Calculated properties

At the optB88-vdW level, Al₄Ga₂PN₅ [C2, No. 5] (remark: doubtful: it includes the strain energy of another functional's geometry) shows an E_mix (ref. Al₂GaP₃ and Al₂GaN₃, both Immm) of 212.7 meV/atom.